Crystal & System & Functional & Remark & NQCC C_Q for ¹⁷O [MHz] & η (EFG) \\
\hline
low-density a-InGaZnO$_4$ model with ρ = 4.75 g·cm⁻³ & O atom (bonded to 2 In, 1 Ga and 1 Zn; 2.77 Å from the defect) at an O vacancy holding two H (charge +2; as one H on metal and a hydroxyl; the missing O was bonded to 1 In and 3 Zn; nearest metals Zn at 1.9 Å, In at 1.9 Å, Zn at 2.0 Å, Zn at 3.1 Å and Zn at 3.2 Å) & r2SCAN & such values missed their lab check; a learned potential made the glass & 3.53 & 0.41 \\